First-principles data

The (110) surface of GaAl4N5 (I4/m) (18.3 Å film) was studied in hybrid DFT (HSE06), where its E_surf equals 2.31 J/m2.
The (10-10) surface of MgYAl4 (P-3m1) (14.3 Å film) was studied in GAM (remark: doubtful: it includes the strain energy of another functional's geometry), where its E_surf equals 1.51 J/m2.
Within r2SCAN+D3(BJ), the (010) surface of monoclinic Ca3Zn2Ge4 (calcium zinc germanide) (C2/m) (6.3 Å film) is found to have an E_surf of 1.10 J/m2.
Within DFT (PBEsol), the (0001) surface of rhombohedral FeRh4Si2 (iron rhodium silicide) (R-3m) (19.9 Å film) is found to have an E_surf of 1.99 J/m2.
The (10-10) surface of hexagonal Hf6CuTe2 (hafnium copper telluride) (P-62m) (13.0 Å film) was studied in vdW-DF3-opt1 (remark: doubtful: it includes the strain energy of another functional's geometry), where its E_surf equals 1.49 J/m2.
Within HISS, the (110) surface of SrZrPd2 (P4/mmm) (9.6 Å film) (remark: doubtful: it includes the strain energy of another functional's geometry) is found to have an E_surf of 0.83 J/m2.
The (110) surface of orthorhombic WPd4Au intermetallic (Pmmm) (4.5 Å film) was studied in DFT (r2SCAN), where its E_surf equals 1.55 J/m2.
Within PET-OMat-S (machine-learned potential), the (10-11) surface of Co3Al4 (R-3m) (6.8 Å film) is found to have an E_surf of 2.04 J/m2.
Within optPBE-vdW, the (11-20) surface of SrAuAs (P-6m2) (4.4 Å film) (remark: doubtful: it includes the strain energy of another functional's geometry) is found to have an E_surf of 0.83 J/m2.
The (010) surface of triclinic ZrTiSi4 (zirconium titanium silicide) (P-1) (15.1 Å film) was studied in DFT (r2SCAN), where its E_surf equals 1.67 J/m2.
Within r2SCAN+SOC, the (100) surface of LaIrRhSb2 (P4/nmm) (4.6 Å film) (remark: doubtful: it includes the strain energy of another functional's geometry) is found to have an E_surf of 0.74 J/m2.
Within hybrid DFT (HSE06), the (010) surface of monoclinic Sc6As5Se (C2/m) (17.2 Å film) (remark: doubtful: it includes the strain energy of another functional's geometry) is found to have an E_surf of 1.57 J/m2.